[HSE06, on the structure from r2SCAN+U] Gd₇Ti₈O₂₆ in No. 1: electronic permittivity = 4.57
[r2SCAN meta-GGA] ZrVGe in I4/mmm: calculated band gap = 0.0 eV
[a thermal average over PBEsol's bands (fitted to HSE06's)] CaBi₂O₆ in No. 162: electrons' conductivity mass on HSE06's bands = 0.396 mₑ
[r2SCAN meta-GGA] Ca₃Sn₅ in No. 63: magnetic moment = 0.0 μB per atom
[DD-RSH-CAM with spin-orbit coupling] Cu₂InAlSe₂S₂ in No. 1: calculated excess of the least direct gap over the band gap by DD-RSH-CAM = 0.00 eV
[DD-r2SCANH with spin-orbit coupling] Zn₃BeS₄ in No. 160: calculated band gap = 4.4 eV
[r2SCAN, from the Fermi surface] Y₃Ga₃Si in No. 44: mean plasma frequency = 3.21 eV
[r2SCAN+D4] Au₂Sb₃ in No. 166: volume = 24 Å³ per atom